Computed values

According to DFT (r2SCAN), the (10-10) hexagonal NbAl5 surface (space group #182) (13.0 Å film) has a N(E) within ~0.2 eV of EF of 0.406 states/eV per atom.
At the DFT (PBE) level, Cu substituting for Li in LiCa2Mg (space group Fm-3m) (1 in 8) shows a N(E) within ~0.4 eV of EF of 0.904 states/eV per atom.